We ran r2SCAN on a Zn atom (bonded to 4 O; 3.91 Å from the defect) at an O vacancy (charge 0; the missing O was bonded to 1 In and 2 Ga; nearest metals Ga at 1.5 Å, In at 1.9 Å, Ga at 2.7 Å, Zn at 3.2 Å and Zn at 3.3 Å) in amorphous InGaZnO4 of low density (4.75 g/cm³) (remark: such values missed their lab check; a learned potential made the glass) and found that its ⁶⁷Zn NQCC (C_Q) is 22.0 MHz and its η (EFG) is 0.64.